Simulation summary

YCuS2(100) [No. 62], CuS termination above Y, from the bulk band edges | r²SCAN | E_vac − E_CBM: 4.23 eV
Ba3SiI2 [No. 70], v_I⁰, Wyckoff position 16g (0.12, 0.12, 0.38), I-rich limit | r2SCAN+rVV10 | E_form: 3.77 eV
BaCu2GeSe4 [No. 152], Cr_Cu, at the chemical potential limit most favorable to the defect | r2SCAN+rVV10 with HSE06 band edges | energy of defect formation with the Fermi level at the gap centre: 1.46 eV
Bi(TeO3)I(210) [No. 14], Bi termination above BiTeO2, from the bulk band edges | r2SCAN+rVV10 | VBM depth below vacuum: 5.58 eV
ordered Mg0.125Zn0.875O [No. 156], electron trapped by its own lattice distortion | r²SCAN (remark: no self-trapped carrier was found) | trapping energy E_trap: 0.00 eV
AlN, Au_Al | r2SCAN with HSE06 band edges | ZPL for capture of a valence-band hole (initial charge state -2): 2.99 eV | relaxation energy for hole capture in charge state -2: 0.55 eV | average phonon energy ⟨ħω⟩ for hole trapping at a defect of charge -2: 70 meV | classical activation energy for non-radiative capture of a hole by the defect with charge -2: 2.70 eV | vertical emission energy for radiative hole capture by the -2 state: 2.44 eV | emission linewidth at 300 K for hole capture by the -2 charge state: 0.49 eV
21R-SiC [No. 160], B_Si, Wyckoff position 3a at (0, 0, 0.24), chemical potentials most favourable to the defect | r2SCAN with HSE06 band edges (remark: further charges may be stable) | energy of defect formation with the Fermi level at the gap centre: 1.62 eV
bixbyite Sc2O3 [No. 206], interstitial Mn (Mn_i) diffusion, charge state +3, unpaired electrons: 4 | HSE06 | migration barrier in all three dimensions: 0.93 eV
corundum-type In2O3 [R-3c] | r²SCAN | formation enthalpy: -1.83 eV per atom [experiment: formation enthalpy -925.92 kJ/mol (α, 298 K)]
Cd2P6O17 [No. 14], C_O, site 2a: 0 0 0 | DD-RSH-CAM (remark: By its imaginary polar vibration the perfect crystal would distort at 0 K, and these numbers are for the undistorted form) | (-1/-2) charge transition level above the VBM: 7.34 eV | (-1/-2) charge transition level below the CBM: 2.22 eV
wadeite-type Rb2TiSi3O9(10-10), a half layer of O termination above O, from the bulk band edges | r²SCAN | VBM depth below vacuum: 6.44 eV
C6H4AgN5 [No. 2] | r2SCAN+rVV10 | bulk interlayer spacing: 5.49 Å | min. interlayer contact length: 1.98 Å